Crystal; Space group; System; Method; Magnetization M [Bohr magnetons per atom]
Co3ZnF8; No. 10; uniaxial ε_[010] = +3%, ε⊥ = 0; WC; 0.75
Fe2IrNi5; No. 139; -; optB88-vdW; 1.18